Calculations on a molybdenum-on-zinc substitution (MoZn) in wurtzite zinc oxide (space group P6₃mc, #186) (charge +3, spin 1/2, about Cs symmetry, nucleus: O with 3 Zn at 1.95 to 1.98 Å and 1 Mo at 2.16 Å, 2.16 Å from the atom with the most spin) with r2SCAN on HSE06 geometries (remark: in a test radical the isotropic part was over 25% off the all-electron value) yield a ¹⁷O isotropic hyperfine coupling constant of -0.54 MHz and a ¹⁷O anisotropic hfi parameter (A∥ − a)/2 of -1.70 MHz. Calculations on Pt on Si's site in β-Si3N4 (space group P63/m) (charge -2, atom: N with 2 Si at 1.67 to 1.69 Å and 1 Pt at 2.01 Å, 2.0 Å from the defect) with PBEsol ΔSCF on r2SCAN geometries (remark: such values missed their lab check; the ground state's spin is unsure) yield a N 1s binding energy shift with respect to the corresponding site in the pristine bulk of -1.64 eV and a N 1s core-level binding energy shift relative to the average over N sites in the perfect crystal of -1.92 eV.